Calculated properties

LAK on r²SCAN geometries run on amorphous InGaZnO4 of low density (5.53 g/cm³), O atom (bonded to 1 In and 2 Ga at 1.84 to 2.09 Å), defect-free, quenched sample 6 (remark: such values missed their lab check; a learned potential made the glass) finished: ¹⁷O quadrupolar coupling constant C_Q = 5.21 MHz